Simulation summary

Calculations on a Zn atom (bonded to 5 O; 2.48 Å from the defect) at interstitial H (charge +1; as a hydroxyl; nearest metals Zn at 2.5 Å, Zn at 2.6 Å, In at 2.7 Å, Zn at 2.9 Å and Zn at 3.0 Å) in amorphous InGaZnO4 (cooled at 3 K/ps) with LAK on r²SCAN geometries (remark: such values missed their lab check; a learned potential made the glass) yield a zinc-67 quadrupolar coupling C_Q of -13.4 MHz.